Within vdW-DF-C09, a neutral tellurium-site vacancy in trigonal S2 Se1 Sn2 Te1 (P3m1, trigonal) (24-atom supercell, referenced to the pure elements) (remark: doubtful: it includes the strain energy of another functional's geometry) is found to have a defect formation enthalpy ΔH$_f$ of 0.5 eV. Within PBE+D4, a neutral silicon-site vacancy in chalcopyrite magnesium silicon nitride (32-atom supercell, referenced to the pure elements) (remark: doubtful: it includes the strain energy of another functional's geometry) is found to have a defect formation enthalpy ΔH$_f$ of 11.4 eV. A neutral hafnium-site vacancy (next to 2 C and 4 N) in cubic C1 Hf4 N3 (Pm-3m, cubic) (32-atom supercell, referenced to the pure elements) was studied in rev-vdW-DF2 (remark: doubtful: it includes the strain energy of another functional's geometry), where its defect formation enthalpy ΔH$_f$ equals 4.1 eV. A neutral Si vacancy in willemite-II Si3N4 (I-43d) (28-atom cell, Si-rich) was studied in DFT-PBE, where its defect formation enthalpy ΔH$_f$ equals 10.1 eV.